First-principles data

PBE predicts that LiScN₂I₂ (space group P2₁/c, monoclinic) has a formation energy of -0.93 eV/atom.
PBE predicts that HfNbO₄ (space group P4̄m2, tetragonal) has a calculated band gap of 0.00 eV.
PBEsol predicts that TaVN2 (space group Amm2) has a volume of 9.6 Å³/atom.
PBE gives ordered Mg$_{0.5}$Zn$_{0.5}$ (space group P6$_{3}$/mmc) (+1.2% uniaxial strain along [0001]) a calculated band gap of 0.00 eV. Experimentally, unstrained Mg0.5Zn0.5 (oP4 (AuCd type), Pmma) has a band gap of 0 eV (a metal, no gap).
WC predicts that Pt2GeSi (space group Pmn21) (remark: doubtful: it includes the strain energy of another functional's geometry) has a formation energy of -0.60 eV/atom.
r2SCAN gives S (space group R-3m) a density of states within about 0.2 eV of the Fermi level of 0.415 states/eV per atom and a mean Fermi velocity of 15.60 10⁵ m/s.
HSE06@PBE gives Na2TaNbO6 (space group R-3) a calculated band gap of 4.11 eV.
LDA predicts that Pd$_{2}$RuNiGe$_{2}$ (space group P-6m2) has a density of states within about 0.2 eV of the Fermi level of 0.566 states/eV per atom.
PW91 gives BiIn$_{3}$O$_{6}$ (space group R3) a calculated smallest direct gap of 2.291 eV.
rev-vdW-DF2 gives a 2D form of Tl$_{3}$Ga$_{3}$Se$_{4}$Te$_{2}$ (remark: doubtful) an ionization potential of 5.89 eV.
PET-MAD-S 1.6 (machine-learned potential) predicts that IrCo$_{3}$GeSi$_{3}$ (space group R3) (at 4.5 GPa) has a volume of 11.3 Å³/atom.
PET-MAD-S 1.6 (machine-learned potential) gives rock-salt InSb (space group Fm-3m) (-0.5% uniaxial strain along [111]) a lowest optical phonon at the zone centre (negative if imaginary) of 97.10 cm⁻¹.
GFN1-xTB (tight binding) gives Al3P2As (space group Pmm2) (+1.2% shear strain between [001] and [100]) a lowest optical phonon at the zone centre (negative if imaginary) of 63.22 cm⁻¹.
rev-vdW-DF2 predicts that Mg$_{2}$CuGeO$_{4}$ (space group Cm) has a mean distance from the Cu site to its 5 nearest neighbours of 2.180 Å.
vdW-DF2 predicts that TaTiNb2Cu4 (space group P4mm) (at 4 GPa) has a density of states within about 0.2 eV of the Fermi level of 0.959 states/eV per atom.
MACE-MPA-0 (machine-learned potential) predicts that CeGdCuO$_{4}$ (space group Cmcm) has a bulk modulus of 146 GPa.